NiSb on Ga2AsP(001) by r2SCAN with HSE06 band edges (remark: this method failed a lab check: a barrier's change between two contacts on one III–V crystal; this method failed a lab check: a barrier's change between two nitrides or other such compounds on Si or Ge) → φBn 1.18 eV, φBp 0.63 eV
rock-salt NbN(100)/tetragonal K2MgH4(001) junction by r2SCAN+rVV10 (remark: this method failed a lab check: work of separation) → interfacial work of separation 0.48 J/m²